Simulation summary

| compound | space group | system | method | result |
|---|---|---|---|---|
| Pb2ZrTiO6 | P4/mmm | - | GGA-PBE | volume per atom 13.6 Å^3/atom |
| Mo2SeS3 | - | free-standing 2D crystal, uniaxial strain εxx = +1.6%, x ∥ shortest lattice vector | Stillinger-Weber (force field) | energy relative to the unstrained structure 2.190 meV atom⁻¹; uniaxial stress (tension positive) 1.496 N/m |